{"compound": "Fe2Pt3Ni3", "space_group": "Pmm2", "method": "GGA-PBEsol", "density of states within about 0.4 eV of the Fermi level [states/eV per atom]": 0.920, "spin polarisation near the Fermi level [%]": -47.61, "largest spin moment on one atom [μB]": 3.026}
{"compound": "MoSeTe", "space_group": "Pm", "system": "sheet, 2 layers", "method": "rev-vdW-DF2", "calculated band gap [eV]": 0.00}
{"compound": "CsCl-type YCu", "system": "(110) surface plane, 7.3 Å film", "method": "GGA-PBEsol", "surface energy [J/m2]": 1.24}
{"compound": "beta-elemental tin", "system": "(110) surface plane, 16.5 Å film", "experimental value": "Sn (β, I41/amd): work function = 4.39 eV (photoelectric threshold)", "method": "LDA", "work function [eV]": 4.58}
{"compound": "Hg4SeTe2S", "space_group": "Pm", "method": "PET-OMat-S (machine-learned potential)", "shear modulus (Hill average) [GPa]": 13.29, "Young's modulus (Hill average) [GPa]": 35.64, "highest zone-centre vibration of the computed cell [cm⁻¹]": 218.5, "energy of mixing from Hg4SeTe3 and Hg4SeS3 in the Pmm2 structure [meV/atom]": 8.357, "Poisson's ratio (Hill average)": 0.341, "longitudinal speed of sound in a polycrystal [km/s]": 2.724}
{"compound": "Hg2ZnTe3", "space_group": "C2", "method": "PBE0@PBE", "remark": "doubtful: the k-points may have missed a band edge, or a crossing of bands", "calculated band gap [eV]": 1.42}
{"compound": "ordered Cd0.5Hg0.5Te", "space_group": "P-4m2", "method": "PBEsol+D3", "remark": "doubtful: it includes the strain energy of another functional's geometry", "energy of mixing from CdTe and HgTe in the F-43m structure [meV/atom]": 5.128}
{"compound": "3R-MoSSe", "system": "sheet, 4 layers", "method": "PBE+D3(BJ)", "mean distance to the nearest neighbour [Å]": 2.446, "height between the outermost atoms [Å]": 21.87, "mean spacing of the layers [Å]": 6.209}